ferroelectric orthorhombic HfO2, (Ti_{Hf} + O_{i}) complex, charge -1, spin 1/2, about C1 symmetry, nucleus: Ti with 7 O at 1.86 to 2.44 Å, part of the defect, 2.96 Å from the atom with the most spin by DD-PBE0 on HSE06 geometries (remark: this charge is never the stable one; the electron may be partly the host's own) → Voronoi atomic spin population ρ -0.015 electrons